| crystal | space group | method | formation energy [eV per atom] |
|---|---|---|---|
| Al₂AsSb | R3m, #160 | PBEsol+D3(BJ) | -0.18 |
| CoCu | Pm3̄m, #221 | SevenNet-0 (machine-learned potential) | 0.23 |